DFT results

| Crystal | Symmetry | Method | Remark | BaSn2O3–SrSn2O3 mixing energy (Cmcm endmembers as reference) [meV atom⁻¹] |
|---|---|---|---|---|
| BaSrSn4O6 | Amm2, no. 38 | PBEsol | doubtful: the cell and its end members may not have kept one structure | -1.798 |